Computed values

| formula | space group | case | method | remark | result |
|---|---|---|---|---|---|
| TaN | P-6m2 | Ar migration by the interstitial mechanism, at rest Ar takes a site of N and pushes that atom out, in the fastest direction, along [001] | PBEsol + harmonic transition-state theory on rescaled r²SCAN geometries and vibrations | not checked against measurements; the small cell strains the interstitial, raising its energy; a lower, broken-up form of the interstitial isn't counted; the small cell strains the saddle, raising its energy; a lower path may have been missed; most of the impurity would be trapped at vacancies, so a measured diffusivity would be lower; reaching this path from the most stable site may cost more | log10 diffusivity (m²/s, T = 100 °C) -36.4; log10 diffusivity (m²/s, T = 400 °C) -23.3; log10 diffusivity (m²/s, T = 800 °C) -17.2; activation energy for diffusion from the Arrhenius slope at 400 °C 2.17 eV; log10 of the diffusion pre-exponential factor D_0 (m²/s) at 400 °C -7.0 |
| bare GaN(10-10) | - | F atom (bonded to N of the surface) of reacted SF6 (split into F3S (on N), F (on N) and 2 × F (on Ga)), coverage 1.01 per nm² | r²SCAN on r²SCAN+rVV10 geometries | other products may be lower | ground-state QTAIM charge of F -0.40 e |
| TS3 structure for aqueous HF2⁻ cleavage of the Si-Si bond of the silicon cluster model Si(OH)3-SiH2F | - | 3 further explicit waters, etchant at 1 mol/L, associative path; at this point: H transfer | B3LYP-D4/C-PCM | - | length of the Si–Si bond to the leaving group 4.011 Å; absolute value of the imaginary frequency 1131 1/cm |
| OH-terminated α-cristobalite SiO2(101) with 4.9 single Si-OH groups per nm² | - | band of the O-H stretch of OH bonded to Hf (the 3rd highest in wavenumber of 3 such; one mode per cell) at the reacting site before the step Hf-O-H* + Zr(NMe2)4 → Hf-O-Zr(NMe2)3* + HNMe2 (earlier: HfCl4 binds at O-H and loses Cl as HCl, then H2O replaces the grafted group's Cl with OH, releasing HCl (three times)), slab model with a cell area of 1.6 nm² | rev-vdW-DF2 | such values missed their lab check in r2SCAN+rVV10 | ω_harm 3683 1/cm |
| InP(110) surface carrying 2.7 adsorbed bromine atoms per nm², with no adsorbates beforehand | - | removal of one surface atom as InBr3(g), in-plane supercell area: 1.47 nm2 | rev-vdW-DF2//r²SCAN+rVV10 | not checked against measurements; a rebuilt layer, which a real surface needn't reach; an upper bound | ΔE_removal at the most favorable site found, with any ligands drawn from the surface 4.58 eV |
| single O atom on free-standing single-layer 1H-WSe2 with a monovacancy in the upper Se plane | - | - | rev-vdW-DF2 on r²SCAN+rVV10 geometries | r2SCAN+rVV10 missed the one such barrier measured; the highest hop lies on one face, not in the crossing; partly strain, at r2SCAN+rVV10's lattice constant | relative energy ΔE at the permeation TS (vs. free atom) -1.38 eV; saddle-point energy for passage through the sheet, referenced to ½ O2 1.68 eV; penetration TS energy referenced to an adatom on the defect-free sheet 1.34 eV |
| the reaction AlH2(EtCp)* → AlH2* + (EtCp)* on Al/Co-terminated CoAl(110) | - | - | harmonic transition-state theory on rev-vdW-DF2 | this method missed its lab check on barriers; an adsorbate's ring lies on the surface, and has nearly left its metal; the saddle has no imaginary mode on a rigid slab | decadic logarithm of the forward rate coefficient in s⁻¹ at 200 °C 6.7; decadic logarithm of the forward rate coefficient in s⁻¹ at 300 °C 7.8; decadic logarithm of the forward rate coefficient in s⁻¹ at 400 °C 8.7 |
| bare rutile SnO2(110) | - | ordered monolayer of the phosphonic acid C2H7O3P (R-PO(OH)2 → RPO3H* + H*, R = ethyl, H* on a surface anion), areal density 4.66 nm⁻², 2-molecule supercell | rev-vdW-DF2 | sensitive to the slab's thickness; not every molecule is bonded to the surface | mean number of surface anchoring bonds 1 per molecule; mean d(O_mol–Sn_surf) 2.11 Å |
| unsupported (101) slab of rutile GeO2 (space group P42/mnm) containing 6 cation layers | - | 1 O per face swapped for 2 Cl each, both faces, 2×1 cell of area 46 Å² | r²SCAN+rVV10 | not checked against measurements | surface stress σ_s parallel to the 8.81 Å side of the cell (+ tensile, − compressive) -0.23 N/m; surface stress τ transverse to the 8.81 Å unit-cell edge (τ > 0 tensile) 1.17 N/m; magnitude of the shear component of the surface stress along the 8.81 Å axis 0.66 N/m |
| C54-TiSi2(001), restructured from the clean surface, after adsorbing 11.5 O per nm² | - | reaction H2O(g) → O(surface) + H2(g), in-plane supercell area: 1.57 nm2 | r²SCAN+rVV10 | not checked against measurements; a rebuilt layer, which a real surface needn't reach; r2SCAN+rVV10's magnetism here may be an artefact | ΔE_r averaged over coverage from 0 to this value -1.73 eV |
| gaseous Ga(NMe2)3 | - | name: tris(dimethylamido)gallium | binary-encounter-Bethe (BEB) theory on G0W0 levels//ωB97X-D3(BJ) | not checked against measurements | total electron impact ionisation cross-section at 50 eV 27.6 Å²; total electron impact ionisation cross-section at 70 eV 29.3 Å²; total electron impact ionisation cross-section at 100 eV 28.6 Å²; total electron impact ionisation cross-section at 200 eV 22.9 Å²; total electron impact ionisation cross-section at 500 eV 13.7 Å²; total electron impact ionisation cross-section at 1000 eV 8.39 Å² |
| amorphous In-Ga-Zn oxide (In:Ga:Zn = 2:1:3) | - | In atom (bonded to 5 O; 2.18 Å from the defect) at an O vacancy (charge 0; the missing O was bonded to 2 In and 1 Zn; nearest metals Zn at 1.3 Å, In at 2.1 Å, In at 2.2 Å, Ga at 2.9 Å and Ga at 3.0 Å) | LAK on r²SCAN geometries | such values missed their lab check, which had only other elements; a learned potential made the glass | ¹¹⁵In C_Q -255 MHz |
| amorphous 2:1:1 indium-gallium-zinc oxide | - | In atom (bonded to 5 O; 3.80 Å from the defect) at an O vacancy holding one H (charge -1; as H on metal; the missing O was bonded to 2 In and 1 Ga; nearest metals In at 2.0 Å, In at 2.1 Å, Ga at 2.1 Å, Zn at 2.7 Å and Zn at 3.2 Å) | r²SCAN | not checked against measurements; a learned potential made the glass; it may ionize in a larger cell; metals trap two of the electrons, and in HSE06 such forms are almost never as stable as charge +1; without the cell's charged background, about 0.2 eV higher per unit of positive charge; with the core hole its sign may differ | initial-state In 1s core-level shift (CLS) from the mean In binding energy in the defect-free film 0.36 eV; initial-state In 1s core-level shift (CLS) from the same atom's binding energy in the pristine structure 0.26 eV |
| Ni atom dissolved interstitially in amorphous WO3 | - | net charge +2, Fermi energy at midgap, cell average over ground-state sites | DD-PBE0 on r²SCAN geometries | not checked against measurements; a learned potential made the glass; the glass settled further in some cells | solution energy relative to an isolated Ni atom -7.50 eV |
| formation of Ti(CH2)Cl3 and HCl from Ti(CH3)Cl3 and a free Cl atom via gas-phase abstraction | - | - | transition-state theory with Eckart tunneling on PW6B95-D3(BJ)//ωB97X-D3(BJ) | not checked against measurements | log10 k_HPL at 100 °C (k in cm³/molecule/s) -10.5; log10 k_HPL at 200 °C (k in cm³/molecule/s) -10.7; log10 k_HPL at 300 °C (k in cm³/molecule/s) -10.9; log10 k_HPL at 400 °C (k in cm³/molecule/s) -11.0 |
| IrO2 (iridium oxide) | P42/mnm | P hopping between interstitial positions, parallel to [001], where diffusion is fastest | RPBE + harmonic transition-state theory on rescaled r²SCAN geometries and vibrations | not checked against measurements; one saddle of the network is mostly a move of host atoms, with an assumed prefactor; most of the impurity would be trapped at vacancies, so a measured diffusivity would be lower; reaching this path from the most stable site may cost more | log10 diffusivity (m²/s, T = 100 °C) -33.7; log10 diffusivity (m²/s, T = 400 °C) -21.6; log10 diffusivity (m²/s, T = 800 °C) -15.9; activation energy for diffusion from the Arrhenius slope at 400 °C 2.03 eV; log10 of the diffusion pre-exponential factor D_0 (m²/s) at 400 °C -6.4 |
| grain-boundary diffusion of N along the (11-23)[1-100] symmetric tilt boundary of hcp Ru | - | - | r²SCAN | this method missed its lab check | Q = E_f + E_m along [1-100] (E_f = 0 if no defect must form) 0.81 eV; Q = E_f + E_m along [11-2-2] (E_f = 0 if no defect must form) 0.94 eV; change in diffusion activation energy from bulk to boundary (direction of lowest activation energy) -0.20 eV; E_a,gb(min) − E_a,bulk + ΔE_seg -1.74 eV |
| amorphous 3:2:1 indium-gallium-zinc oxide | - | O atom (bonded to 1 In, 1 Ga and 1 Zn; 3.12 Å from the defect) at an O vacancy (charge 0; the missing O was bonded to 1 In, 1 Ga and 1 Zn; nearest metals In at 1.8 Å, Ga at 2.5 Å, Zn at 2.6 Å, Zn at 2.7 Å and In at 3.3 Å) | r²SCAN | not checked against measurements; a learned potential made the glass; it may ionize in a larger cell; with the core hole its sign may differ | initial-state O 1s core-level shift (CLS) from the mean O binding energy in the defect-free film -0.56 eV; initial-state O 1s core-level shift (CLS) from the same atom's binding energy in the pristine structure 0.02 eV |
| amorphous 4:1:1 indium-gallium-zinc oxide | - | O atom (bonded to 4 In; 2.90 Å from the defect) at interstitial H (charge -1; as a hydroxyl; nearest metals Ga at 2.5 Å, Ga at 2.5 Å, In at 2.6 Å, In at 2.7 Å and In at 2.8 Å) | r²SCAN | not checked against measurements; a learned potential made the glass; the structure isn't a minimum in HSE06; metals trap two of the electrons, and in HSE06 such forms are almost never as stable as charge +1; without the cell's charged background, about 0.2 eV higher per unit of positive charge; with the core hole its sign may differ | initial-state O 1s core-level shift (CLS) from the mean O binding energy in the defect-free film 0.32 eV; initial-state O 1s core-level shift (CLS) from the same atom's binding energy in the pristine structure 0.16 eV |
| GaN (wurtzite), Ca content 8.33% and Ti content 8.33% of cation sites | - | biaxially strained (+2%) (0001) film, single Ga40Ca4Ti4N48 SQS, coherent polarization reversal through the layered hexagonal phase | r²SCAN+rVV10 | - | volume per cation site at the transition state 22.56 Å³; c/a at the transition state 1.445; theoretical energy gap (at the transition state) 1.81 eV |
| zinc-blende indium arsenide | F-43m | substitutional Bi on the As site (Bi_As), uncharged | HSE | - | Bi–In distance to the 4 nearest In neighbors 2.81 Å; force constant k of the Bi–In stretch (4 nearest In atoms) 5.8 eV/Å² |
| an As vacancy with added Cl near the interface of Al2O3 on As-terminated In0.5Ga0.5As(001) | - | 1.1 Å into the In0.5Ga0.5As from interface 1, the upper As-terminated (001) face of In0.5Ga0.5As against Al2O3 | HISS | one site in one model; one charge is only metastable; the glass itself may hold the carrier; includes a wider rearrangement of the stack; its depth differs with its charge; the same calculation in HSE06 missed its lab check | ε(+2/0) − E_VBM, In0.5Ga0.5As 0.87 eV |
| reaction cod* + O* → cyclo[CCH2CH2CHCHCH2CH2CH]* + OH* on Ir(100) | - | cod: 1,5-cyclooctadiene | optB88-vdW//rev-vdW-DF2 | not checked against measurements | reaction energy at infinite separation of the adsorbed species -0.14 eV |
| HCHO* → HCO* + H* on Mo(110) precovered with 12.5 CO/nm² | - | periodic surface cell of 1.12 square nanometres | r²SCAN+rVV10//rev-vdW-DF2 | the same calculation in rev-vdW-DF2 missed its lab check on clean surfaces' barriers; the barrier may be too high, as the path starts above the reactants' lowest state | E_a from the adsorbed reactant 0.58 eV; reverse activation barrier from the separately adsorbed products 1.16 eV; ΔΔE_TS (covered − clean, each vs. gas phase) 1.32 eV |